First-principles data

dissociation of adsorbed CH3CHCH2 into adsorbed CH2CHCH2 and H on O-precovered Ir(211) (3.7 O atoms per nm²), surface cell area 1.09 nm² | r2SCAN+rVV10//rev-vdW-DF2 (remark: the same calculation in rev-vdW-DF2 missed its lab check on clean surfaces' barriers; the barrier may be too high, as the path starts above the reactants' lowest state; any barrier to entering the layer is left out) | apparent activation energy relative to the gas-phase reactant -1.08 eV
reaction AlH3(N(CH3)3)* → AlH2(N(CH3)3)* + H* on Al-terminated θ-CuAl2(001) precovered with 8.2 Cl per nm², surface cell area 1.46 nm² | RPBE//rev-vdW-DF2 (remark: the saddle has no imaginary mode on a rigid slab; the surface itself rearranges; the layer rearranges into a higher form than its reference, and a lower one may exist; any barrier to entering the layer is left out) | apparent activation energy relative to the gas-phase reactant -0.14 eV
Si3H8* → SiH3SiHSiH3* + H* on Si-terminated tetragonal MoSi2(112) with 16.9 preadsorbed Si atoms/nm², surface cell area 1.24 nm² | r2SCAN+rVV10//rev-vdW-DF2 (remark: the same calculation in rev-vdW-DF2 missed its lab check on clean surfaces' barriers; the layer has a lower arrangement that the search missed; the surface itself rearranges; counts from the reactant's rearranged layer) | apparent activation energy relative to the gas-phase reactant -0.19 eV
the reaction CH3NH2* → CH2NH2* + H* on Si-terminated NbSi2(10-12) | r2SCAN+rVV10//rev-vdW-DF2 (remark: the same calculation in rev-vdW-DF2 missed its lab check) | apparent activation energy relative to the gas-phase reactant 0.24 eV
the reaction TiCpCl3* → TiCpCl2* + Cl* on Si-terminated C54-TiSi2(111) precovered with 18.4 Si per nm², 1.36 nm² cell | optB88-vdW//rev-vdW-DF2 (remark: the same calculation in rev-vdW-DF2 missed its lab check on clean surfaces' barriers; the surface itself rearranges; the layer rearranges into a lower form than its reference; the layer is metastable; only an estimate, as no saddle converged; a reactant or product has no intact minimum) | apparent activation energy relative to the gas-phase reactant -1.35 eV | transition-state destabilization relative to the clean surface, both energies referenced to the gas (positive = less stable) -1.16 eV
reaction Ru(PhEt)(chd)* → Ru(chd)* + PhEt* on Ru(10-15), PhEt: ethylbenzene, chd: 1,3-cyclohexadiene | optB88-vdW//rev-vdW-DF2 (remark: the same calculation in rev-vdW-DF2 missed its lab check; the barrier may be too low, as DFT didn't follow the whole path) | apparent activation energy relative to the gas-phase reactant -5.30 eV
the reaction MoOCl4* → MoCl4* + O* on Mo(111) | optB88-vdW//rev-vdW-DF2 (remark: the same calculation in rev-vdW-DF2 missed its lab check; it probably has a faster way to split; only an estimate, as no saddle converged; a reactant or product has no intact minimum) | apparent activation energy relative to the gas-phase reactant -6.12 eV
dissociation step *AlH2(CH2CHCH2) → *AlH2 + *CH2CHCH2 on the (110) facet of IrAl terminated by both Al and Ir | rev-vdW-DF2 (remark: this method missed its lab check; the barrier may be far too high, as the path may not begin at the reactant's lowest pose; an earlier saddle may be higher) | apparent activation energy relative to the gas-phase reactant -2.39 eV
Al(Me-amd)(CH3)2* → Al(Me-amd)(CH3)* + CH3* on the Al/Co-terminated CoAl(110) surface, Me-amd: N,N'-dimethylacetamidinate | RPBE//rev-vdW-DF2 | apparent activation energy relative to the gas-phase reactant 0.25 eV
SiCl3CH3* ⟶ SiCl2CH3* + Cl* at the Si-terminated (011) facet of RhSi (MnP structure type, lattice constants b < a < c) | RPBE//rev-vdW-DF2 | apparent activation energy relative to the gas-phase reactant 1.49 eV